DFT results

PtPdRu6Si4 (space group Pm) was studied in PET-OMat-S (machine-learned potential), where its volume equals 14 Å³ per atom.
Within HSE06 hybrid DFT, Fe$_{3}$Rh$_{2}$PdNi$_{6}$ (space group Pmm2, no. 25) is found to have a volume of 12 Å³ per atom.
Within optB88-vdW, HfNi$_{6}$Ge$_{6}$ (space group P6/mmm, no. 191) is found to have a volume of 14 Å³ per atom.
YZnIn (space group C2/m, no. 12) was studied in DFT (PBEsol), where its volume equals 22 Å³ per atom.